DFT results

formula & space group & case & functional & remark & result \\
\hline
α-quartz SiO₂ & - & Au interstitial (Auᵢ), best-case growth conditions for incorporation, μ_Au = 0 eV with the elemental standard state as zero & r²SCAN with HSE06 band edges & a lower state may be missing; the defect may not keep this charge in a larger cell; an unsure finite-size correction; not checked against measurements & formation energy with Fermi level at valence band top (charge +3) 0.01 eV \\
ZrO2 & Pca21 & interstitial Pt, in the growth that favours it most, with chemical potentials relative to the elements of 0 eV for Pt & r²SCAN with HSE06 band edges & a lower state may be missing; the guest may have taken a host atom's site; not checked against measurements & formation energy with Fermi level at valence band top (charge -2) 13.43 eV \\
hexagonal La₂O₃ & - & Ti interstitial (Tiᵢ), best-case growth conditions for incorporation, μ_Ti = -0.03 eV with the elemental standard state as zero & r²SCAN with HSE06 band edges & a lower state may be missing; not checked against measurements & formation energy with Fermi level at valence band top (charge +3) -7.69 eV; formation energy with Fermi level at valence band top (charge +2) -4.85 eV; formation energy with Fermi level at valence band top (charge +1) -1.06 eV \\
2H-MoS₂ & P6₃/mmc & Ta interstitial (Taᵢ), best-case growth conditions for incorporation, μ_Ta = -0.97 eV with the elemental standard state as zero & r²SCAN+rVV10 with HSE06 band edges & a lower state may be missing; the defect may not keep this charge in a larger cell; an unsure finite-size correction; not checked against measurements & formation energy with Fermi level at valence band top (charge +4) 3.01 eV \\
cubic GaP & - & W interstitial (Wᵢ), best-case growth conditions for incorporation, μ_W = 0 eV with the elemental standard state as zero & r²SCAN with HSE06 band edges & a lower state may be missing; not checked against measurements & formation energy with Fermi level at valence band top (charge +2) 3.42 eV; formation energy with Fermi level at valence band top (charge +1) 3.94 eV; formation energy with Fermi level at valence band top (charge 0) 4.98 eV; formation energy with Fermi level at valence band top (charge -2) 10.37 eV; formation energy with Fermi level in mid gap 4.98 eV \\
2H-WSe₂ & - & substitutional Mo on the W site (MoW), at the chemical-potential limit giving the lowest formation energy, Δμ(Mo) = -0.45 eV, Δμ(W) = 0 eV (elemental references) & r²SCAN+rVV10 with HSE06 band edges & not checked against measurements & formation energy with Fermi level at valence band top (charge 0) 0.01 eV; formation energy with Fermi level in mid gap 0.01 eV \\
tungstenite (WS₂) & P6₃/mmc & substitutional Ir on the W site (IrW), at the chemical-potential limit giving the lowest formation energy, Δμ(Ir) = -0.39 eV, Δμ(W) = -1.54 eV (elemental references) & r²SCAN+rVV10 with HSE06 band edges & a lower state may be missing; not checked against measurements & formation energy with Fermi level at valence band top (charge -2) 5.48 eV \\
CuAu-I Ga₀.₅Al₀.₅As & - & substitutional Ge on the Ga site (GeGa), ordered alloy, elemental reference states for all atomic chemical potentials & HSE & not converged with the cell's size; not checked against measurements & formation energy with Fermi level at valence band top (charge 0) 1.89 eV \\
wurtzite CdS & - & substitutional Zr on the Cd site (ZrCd), at the chemical-potential limit giving the lowest formation energy, Δμ(Zr) = -2.38 eV, Δμ(Cd) = 0 eV (elemental references) & r²SCAN+rVV10 with HSE06 band edges + a polaron self-interaction correction & not checked against measurements & formation energy with Fermi level at valence band top (charge +1) -0.12 eV \\
cubic Dy₂O₃ & - & substitutional Cl on the O site (ClO), at the chemical-potential limit giving the lowest formation energy, Δμ(Cl) = -3.86 eV, Δμ(O) = -6.32 eV (elemental references) & r²SCAN with HSE06 band edges & the guest's 4f shell is frozen; not checked against measurements & formation energy with Fermi level at valence band top (charge +1) -2.60 eV; formation energy with Fermi level at valence band top (charge -1) 7.66 eV; formation energy with Fermi level in mid gap 0.12 eV \\
zinc-blende InAs & F-43m & substitutional Cr on the In site (CrIn), at the chemical-potential limit giving the lowest formation energy, Δμ(Cr) = -0.71 eV, Δμ(In) = -0.63 eV (elemental references) & r²SCAN+rVV10 with HSE06 band edges & not checked against measurements & formation energy with Fermi level at valence band top (charge +1) 1.23 eV; formation energy with Fermi level at valence band top (charge 0) 1.46 eV; formation energy with Fermi level at valence band top (charge -1) 2.16 eV; formation energy with Fermi level in mid gap 1.44 eV \\
β-Si₃N₄ & - & substitutional Nb on the Si site (NbSi), at the chemical-potential limit giving the lowest formation energy, Δμ(Nb) = -1.63 eV, Δμ(Si) = -1.6 eV (elemental references) & r²SCAN with HSE06 band edges & an unsure finite-size correction; not checked against measurements & formation energy with Fermi level at valence band top (charge -4) 22.70 eV; formation energy with Fermi level at valence band top (charge -5) 28.84 eV \\
wurtzite InN & P63mc & O on N's site, with chemical potentials relative to the elements of -3.1 eV for O and -0.2 eV for N & r²SCAN with HSE06 band edges & an unsure finite-size correction; not checked against measurements & formation energy with Fermi level at valence band top (charge +1) -1.34 eV; formation energy with Fermi level in mid gap -1.00 eV \\
cubic AlSb & - & substitutional Mn on the Al site (MnAl), at the chemical-potential limit giving the lowest formation energy, Δμ(Mn) = -0.43 eV, Δμ(Al) = -0.3 eV (elemental references) & r²SCAN+rVV10 with HSE06 band edges & not checked against measurements & formation energy with Fermi level at valence band top (charge 0) 1.31 eV; formation energy with Fermi level at valence band top (charge -1) 1.55 eV; formation energy with Fermi level in mid gap 0.67 eV \\
GeSi3 & P-4m2 & Sn on Si's site, an ordered alloy, on the 2g site with 2 Si + 2 Ge neighbours at a mean 2.38 Å, in the growth that favours it most, with chemical potentials relative to the elements of 0 eV for Sn and 0 eV for Si & r²SCAN with HSE06 band edges & not checked against measurements & formation energy with Fermi level at valence band top (charge 0) 0.50 eV; formation energy with Fermi level in mid gap 0.50 eV \\
corundum (Al₂O₃) & - & Pd interstitial (Pdᵢ), best-case growth conditions for incorporation, μ_Pd = 0 eV with the elemental standard state as zero & r²SCAN with HSE06 band edges & a lower state may be missing; not checked against measurements & formation energy with Fermi level at valence band top (charge +1) 5.44 eV; formation energy with Fermi level at valence band top (charge 0) 9.70 eV; formation energy with Fermi level at valence band top (charge -1) 16.94 eV; formation energy with Fermi level at valence band top (charge -2) 23.71 eV; formation energy with Fermi level in mid gap 9.49 eV \\
β-Ga₂O₃ & C2/m & substitutional Cu on the Ga site (CuGa), Wyckoff position 4i, 6-fold coordinated by O at 2.00 Å on average, chemical potentials chosen to minimize the formation energy, μ_Cu = -0.47 eV and μ_Ga = -3.57 eV referenced to the elements & r²SCAN with HSE06 band edges & not checked against measurements & formation energy with Fermi level at valence band top (charge 0) 0.95 eV; formation energy with Fermi level at valence band top (charge -1) 3.60 eV; formation energy with Fermi level at valence band top (charge -2) 8.41 eV; formation energy with Fermi level in mid gap 0.95 eV \\
rhombohedral Sb₂Te₃ & - & Zn interstitial (Znᵢ), best-case growth conditions for incorporation, μ_Zn = -0.85 eV with the elemental standard state as zero & r²SCAN+rVV10 with HSE06 band edges + a hydrogenic model with r²SCAN's band mass & an unsure finite-size correction; a lower state may be missing; not checked against measurements & formation energy with Fermi level at valence band top (charge +1) 1.34 eV; formation energy with Fermi level at valence band top (charge 0) 1.77 eV \\
zinc-blende GaAs & F-43m & Cu interstitial (Cuᵢ), best-case growth conditions for incorporation, μ_Cu = 0 eV with the elemental standard state as zero & r²SCAN with HSE06 band edges + a hydrogenic model with r²SCAN's band mass & a lower state may be missing; not checked against measurements & formation energy with Fermi level at valence band top (charge 0) 2.35 eV \\
zincite (ZnO) & - & substitutional Ir on the Zn site (IrZn), at the chemical-potential limit giving the lowest formation energy, Δμ(Ir) = 0 eV, Δμ(Zn) = -1.86 eV (elemental references) & r²SCAN with HSE06 band edges & an unsure finite-size correction; not checked against measurements & formation energy with Fermi level at valence band top (charge +3) -0.70 eV \\
zinc-blende GeSi & F-43m & Re on Ge's site, in the growth that favours it most, with chemical potentials relative to the elements of -1.16 eV for Re and 0 eV for Ge & r²SCAN with HSE06 band edges + a hydrogenic model with r²SCAN's band mass & not checked against measurements & formation energy with Fermi level at valence band top (charge 0) 3.92 eV \\
WO₃ & P2₁/c & substitutional Mo on the W site (MoW), at the chemical-potential limit giving the lowest formation energy, Δμ(Mo) = -4.98 eV, Δμ(W) = -5.96 eV (elemental references) & r²SCAN with HSE06 band edges & not checked against measurements & formation energy with Fermi level at valence band top (charge +2) -1.22 eV; formation energy with Fermi level at valence band top (charge 0) 0.07 eV; formation energy with Fermi level in mid gap 0.07 eV \\
ferroelectric LiNbO₃ & - & substitutional Hf on the Li site (HfLi), at the chemical-potential limit giving the lowest formation energy, Δμ(Hf) = -4.3 eV, Δμ(Li) = -2.02 eV (elemental references) & r²SCAN with HSE06 band edges & not checked against measurements & formation energy with Fermi level at valence band top (charge +3) -10.93 eV; formation energy with Fermi level in mid gap -3.39 eV \\
Al7BN8 & Cm & Zn on B's site, an ordered alloy, in the growth that favours it most, with chemical potentials relative to the elements of 0 eV for Zn and -1.72 eV for B & r²SCAN with HSE06 band edges + a polaron self-interaction correction & the host itself is unstable; the chemical potentials are unsure; not converged with the cell's size; not checked against measurements & formation energy with Fermi level at valence band top (charge 0) -0.01 eV \\